DFT results

1. CaMn₃N₃ [P2₁/m]: r²SCAN+SOC magnetic anisotropy constant 0.17 MJ/m³, magnetic anisotropy energy 0.029 meV per magnetic atom
2. YNb2Pd9 [P4/mmm]: r²SCAN+SOC magnetic anisotropy constant 0.17 MJ/m³, magnetic anisotropy energy 0.10 meV per magnetic atom
3. Zn₂FeAl₃O₈ [R-3m]: r²SCAN+SOC magnetic anisotropy constant 0.025 MJ/m³, magnetic anisotropy energy 0.021 meV per magnetic atom
4. Co₅Ni₆Rh [Cmmm]: r²SCAN+SOC magnetic anisotropy constant 0.85 MJ/m³, magnetic anisotropy energy 0.063 meV per magnetic atom, magnetic anisotropy field 1.6 T, magnetic hardness parameter 0.77, bound on the energy product 355 kJ/m³
5. Fe₆RhPd [Cmmm]: r²SCAN+SOC magnetic anisotropy constant 0.68 MJ/m³, magnetic anisotropy energy 0.072 meV per magnetic atom, magnetic anisotropy field 0.78 T, magnetic hardness parameter 0.42, bound on the energy product 873 kJ/m³
6. CoPd3 [P4/mmm]: r²SCAN+SOC magnetic anisotropy constant 1.29 MJ/m³, magnetic anisotropy energy 0.45 meV per magnetic atom, magnetic anisotropy field 5.2 T, magnetic hardness parameter 2.03, bound on the energy product 78 kJ/m³ [lab value: Co0.25Pd0.75 (alloy, Fm-3m): magnetic anisotropy constant = 0.07 MJ/m³ (perpendicular film anisotropy Ku = MsHk/2, 50 nm sputtered film on MgO seed, nominal composition, approximate)]
7. MnFe₅Al₄ [Pmm2]: r²SCAN+SOC magnetic anisotropy constant 0.12 MJ/m³, magnetic anisotropy energy 0.017 meV per magnetic atom
8. CeCrTiO6 [P42nm]: r²SCAN+SOC magnetic anisotropy constant 0.086 MJ/m³, magnetic anisotropy energy 0.056 meV per magnetic atom, magnetic anisotropy field 0.98 T, magnetic hardness parameter 1.48, bound on the energy product 10 kJ/m³